Te-I; optB88-vdW; lowest optical-branch frequency at the BZ center (negative for an imaginary mode) 87.86 1/cm
TiSe<sub>2</sub>, two-dimensional (2D) nanosheet, in-plane strain: -1.5%, biaxial; GGA-PBEsol; lowest optical-branch frequency at the BZ center (negative for an imaginary mode) 136.7 1/cm